{"compound": "Ba₃CCl₄O₃", "space_group": "No. 62", "method": "strained cells' stresses (r2SCAN)", "P-wave modulus M as provided to AMSET [GPa]": 56}
{"compound": "ordered In₀.₇₅Al₀.₂₅Sb", "space_group": "No. 121", "method": "strained cells' stresses (r2SCAN+rVV10)", "P-wave modulus M as provided to AMSET [GPa]": 82}
{"compound": "AsP₃Si₂Zn₂", "space_group": "No. 5", "method": "strained cells' stresses (r2SCAN)", "P-wave modulus M as provided to AMSET [GPa]": 165}
{"compound": "As₄SiSnZn₂", "space_group": "No. 82", "method": "strained cells' stresses (r2SCAN)", "P-wave modulus M as provided to AMSET [GPa]": 123}
{"compound": "Bi3AlS6", "space_group": "P21/m", "system": "temperature: 600, bands: hse06, carriers: holes, doping: 19", "method": "strained cells' stresses (r2SCAN+rVV10)", "P-wave modulus M as provided to AMSET [GPa]": 80}
{"compound": "GeInTe₃", "space_group": "No. 148", "system": "temperature: 600, bands: hse06, carriers: electrons, doping: 19", "method": "strained cells' stresses (r2SCAN+rVV10)", "P-wave modulus M as provided to AMSET [GPa]": 47}
{"compound": "aragonite (CCaO₃)", "method": "strained cells' stresses (r2SCAN)", "P-wave modulus M as provided to AMSET [GPa]": 129}
{"compound": "ordered Hg₀.₁₂₅Cd₀.₈₇₅Te", "space_group": "No. 216", "method": "strained cells' stresses (r2SCAN+rVV10)", "P-wave modulus M as provided to AMSET [GPa]": 61}
{"compound": "Mg3ZnS4", "space_group": "P-43m", "method": "strained cells' stresses (r2SCAN)", "P-wave modulus M as provided to AMSET [GPa]": 97}
{"compound": "NaP", "space_group": "P212121", "method": "strained cells' stresses (r2SCAN)", "P-wave modulus M as provided to AMSET [GPa]": 50}
{"compound": "AuBiSe", "space_group": "No. 29", "method": "strained cells' stresses (r2SCAN+D4)", "P-wave modulus M as provided to AMSET [GPa]": 50}
{"compound": "Cu2GaAlTe4", "space_group": "I-4", "system": "temperature: 600, bands: hse06, carriers: electrons, doping: 19", "method": "strained cells' stresses (r2SCAN+rVV10)", "P-wave modulus M as provided to AMSET [GPa]": 95}